Simulation summary

At the DFT (r2SCAN) level, the palladium silicide Pd9Si2 (space group #62) shows a formation energy of -0.45 eV atom⁻¹.
According to r2SCAN+rVV10, LaSb (space group P4/mmm) has a mass density of 7.22 g/cm3, a decomposition energy (negative if stable) of 285 meV/atom, a cohesive energy per atom of 4.75 eV atom⁻¹ and a density of states at the Fermi level of 0.34 per eV per atom. As measured, LaSb (Fm-3m) has a cohesive energy of 913 kJ/mol (heats of formation).
According to DFT (r2SCAN), the cobalt zinc gallium germanide Co4Zn2GaGe (space group #166) has a modulus of rigidity (G) of 92 GPa and an E-modulus of 232 GPa.
According to DFT (r2SCAN), Al2 As2 Ca1 O7 (space group #167) has a modulus of rigidity (G) of 34 GPa and an E-modulus of 89 GPa.
At the r2SCAN+rVV10 level, Ge1 La2 S1 (space group #141) shows a K0 of 69 GPa.
According to DFT (r2SCAN), the cadmium zinc vanadium oxide Cd24Zn7VO32 (space group #8) has a total magnetic moment per atom of 0.02 μ_B/atom.
At the DFT (r2SCAN) level, a neutral O vacancy in LiHgAsO4 (space group Cmcm) (O-rich) shows an E_form of 1.98 eV.
At the DFT (r2SCAN) level, the hafnium tantalum boride HfTaB2 (space group #38) shows a total magnetic moment per atom of 0.00 μ_B/atom.